Computed values

DFT-r2SCAN gives lutetium oxycarbonate(111) [C2/c, #15] a surface energy of 1.22 J/m².
DFT-r2SCAN predicts that Al2Hf(100) [Fd-3m, #227] has a surface energy of 1.87 J/m².
r2SCAN+rVV10 gives Na5SbSe8W(151) [Fdd2, #43] a surface energy of 0.30 J/m².
DFT-r2SCAN gives BiCaO6VZn(100) [Pnma, #62] a surface energy of 0.73 J/m².
r2SCAN+rVV10 predicts that Bi15F32NaO8(11-1) [P1, #1] (remark: may be polar) has a surface energy of 0.51 J/m².
DFT-r2SCAN gives GeMnRh(210) [Pnma, #62] a surface energy of 1.46 J/m².
DFT-r2SCAN gives AlCa2NbO6(10-14) [R3, #146] a surface energy of 1.10 J/m².
r2SCAN+rVV10 predicts that Cd2MgSe3(010) [Imm2, #44] has a surface energy of 0.49 J/m².
DFT-r2SCAN gives the (110) surface of GaAlN2 [I-42d] a surface energy of 2.28 J/m².
DFT-r2SCAN predicts that Ga2GeO5(31-4) [C2/c, #15] has a surface energy of 1.21 J/m².
DFT-r2SCAN gives AlFe3Sc2(20-21) [P63/mmc, #194] a surface energy of 1.98 J/m².
DFT-r2SCAN predicts that Cd7CuGaMg23O32(100) [Cm, #8] (remark: may be polar) has a surface energy of 1.26 J/m².
DFT-PBEsol predicts that the (0001) surface of Ca2NiRu2 [R-3m] (no spin) has a surface energy of 0.35 J/m².
DFT-r2SCAN gives Hf3N2Te(0001) [P63/mmc, #194] a surface energy of 0.08 J/m².
DFT-r2SCAN predicts that CuRbSi2(110) [Fd-3m, #227] has a surface energy of 0.58 J/m².
r2SCAN+rVV10 gives GeNiZr(210) [Pnma, #62] (spin polarisation off) a surface energy of 2.10 J/m².
DFT-r2SCAN gives O4TiTl4(312) [I-4, #82] (remark: perhaps lowered by a distortion) a surface energy of 0.25 J/m².
r2SCAN+rVV10 gives CsO4RbSc2(100) [P4mm, #99] a surface energy of 0.83 J/m².
DFT-r2SCAN gives Li4O32Sb11Ta(311) [Fmmm, #69] (remark: may be polar) a surface energy of 1.23 J/m².
r2SCAN+U gives the (10-1) surface of NiAl5O9 [Cc] (remark: may be polar) a surface energy of 1.83 J/m².
DFT-r2SCAN gives C6Nb5Sc(131) [C2/m, #12] a surface energy of 1.56 J/m².
r2SCAN+rVV10 gives Na3S2Se(11-22) [P321, #150] a surface energy of 0.44 J/m².
DFT-r2SCAN gives Ga3Si5Te8Zr8(001) [P-4m2, #115] a surface energy of 0.07 J/m².
DFT-r2SCAN gives CoTiZn2(001) [I4/mmm, #139] (remark: perhaps lowered by a distortion) a surface energy of 1.72 J/m².
DFT-PBEsol predicts that Mo3Sb(100) [Pm-3n, #223] has a surface energy of 1.88 J/m².
DFT-r2SCAN gives Ca2Li3N4P(101) [P21/m, #11] (remark: may be polar) a surface energy of 1.50 J/m².
r2SCAN+rVV10 gives InLaS2Se(100) [Pnma, #62] a surface energy of 0.71 J/m².
r2SCAN+rVV10 gives B38BaN38(-111) [P-1, #2] a surface energy of 1.67 J/m².
DFT-r2SCAN gives O6RbW2(100) [Pmma, #51] a surface energy of 0.89 J/m².
DFT-r2SCAN predicts that Cu7Pt(331) [Fm-3m, #225] has a surface energy of 1.84 J/m².
DFT-r2SCAN gives the (201) surface of Ni2ZnGe3 [P-4m2] (no spin) a surface energy of 1.12 J/m².
DFT-r2SCAN predicts that a (13-1)-oriented surface of mohite (dicopper tin trisulfide) has a surface energy of 0.37 J/m².